Computed values

| Crystal | Symmetry | Functional | Remark | Bulk modulus divided by modulus of rigidity | Longitudinal sound velocity vL [km s⁻¹] | Transverse wave speed cT [km s⁻¹] | vm [km s⁻¹] | Debye temp. [K] | Minimum phonon thermal conductivity [W/m·K] |
|---|---|---|---|---|---|---|---|---|---|
| orthorhombic TiTa4Nb3 | Pmmm | DFT (r2SCAN) | metallic, and in good metals electrons carry most of the heat | 3.81 | 4.41 | 1.94 | 2.20 | 250 | 0.68 |
| monoclinic Ba3Ge4P6 | P21/m | r²SCAN+rVV10 | - | 1.69 | 4.56 | 2.62 | 2.91 | 296 | 0.63 |
| tetragonal CaRh2Ga2 | I4/mmm | DFT (r2SCAN) | metallic, and in good metals electrons carry most of the heat | 2.40 | 4.70 | 2.43 | 2.72 | 309 | 0.77 |
| rhombohedral V3Cr3Si2 | R32 | DFT (r2SCAN) | metallic, and in good metals electrons carry most of the heat | 1.58 | 8.33 | 4.88 | 5.41 | 705 | 1.9 |
| monoclinic MgPtAu | Cm | DFT (r2SCAN) | metallic, and in good metals electrons carry most of the heat | 2.58 | 3.98 | 2.01 | 2.25 | 265 | 0.69 |
| Cu2RuGa | P4/mmm | DFT (r2SCAN) | metallic, and in good metals electrons carry most of the heat | 2.69 | 5.29 | 2.63 | 2.96 | 377 | 1.1 |
| rhombohedral Y3MgNi8 | R3m | DFT (r2SCAN) | metallic, and in good metals electrons carry most of the heat | 2.48 | 5.25 | 2.69 | 3.01 | 368 | 0.99 |
| Ga3Al7 | C2/m | DFT (r2SCAN) | metallic, and in good metals electrons carry most of the heat | 3.81 | 5.20 | 2.29 | 2.59 | 304 | 0.85 |
| Ga2P3O9F3 | P63/m | DFT (r2SCAN) | - | 1.12 | 4.73 | 3.02 | 3.32 | 425 | 1.1 |
| triclinic C16H12Mn3N2O16 | P-1 | r²SCAN+rVV10 | - | 2.09 | 5.07 | 2.74 | 3.06 | 428 | 1.3 |
| tetragonal UAsSe | P4/nmm | DFT (r2SCAN) | metallic, and in good metals electrons carry most of the heat | 1.61 | 4.02 | 2.34 | 2.60 | 271 | 0.60 |
| monoclinic NaV2O4 | C2/c | r²SCAN+U | - | 2.10 | 6.01 | 3.24 | 3.62 | 472 | 1.3 |
| trigonal MnSnWO6 | P-31c | r²SCAN+U | - | 2.27 | 5.37 | 2.83 | 3.16 | 410 | 1.2 |
| monoclinic La6Bi2Sb3Se | C2/m | r²SCAN+rVV10 | metallic, and in good metals electrons carry most of the heat | 1.74 | 3.87 | 2.21 | 2.46 | 225 | 0.44 |
| triclinic CaCr2(P2O7)2 | P1 | r²SCAN+U | - | 1.56 | 7.10 | 4.18 | 4.63 | 607 | 1.7 |
| orthorhombic Yb3Pt2Ga9 | Immm | DFT (r2SCAN) | metallic, and in good metals electrons carry most of the heat | 1.62 | 4.04 | 2.35 | 2.61 | 297 | 0.71 |